DFT results

When the etch step (*C)3SiF + HF(g) → (*C)2SiF2 + *CH (HF breaking the Si-C back bond) on (0001)-oriented 4H-SiC in which every outermost silicon atom carries one fluorine atom (A_cell = 0.98 nm²) is calculated with r2SCAN+rVV10 (remark: on the hexagonally stacked one of this polytype's two terraces; charges from the smooth valence density), the net atomic charge of the reacting C in the TS from Bader analysis is -2.62 e, the net atomic charge of the reacting Si in the TS from Bader analysis is 2.92 e, the net atomic charge of the reacting F in the TS from Bader analysis is -0.77 e and the net atomic charge of the reacting H in the TS from Bader analysis is 0.57 e.